DFT results

Calculations on HfVCSi (space group #123) with DFT (PBE) yield an average volume per atom of 14.4 Å3/atom. With DFT (PBEsol), we obtain for NaN3 (space group R-3m) a direction-averaged hole mass mh (harmonic mean) of 2.239 m0, an elastic stiffness constant C11 of 34.96 GPa, an elastic stiffness constant C12 of 12.63 GPa, an elastic stiffness constant C13 of 20.50 GPa and an elastic stiffness constant C33 of 96.21 GPa.